First-principles data

With r²SCAN, we obtain for orthorhombic Sn₂AgTe₃ (Immm) a net magnetic moment of 0.00 μB per atom.
Calculations on rhombohedral SrNaBr₃ (R3̄) with HSE06 yield a calculated least direct gap of 5.63 eV.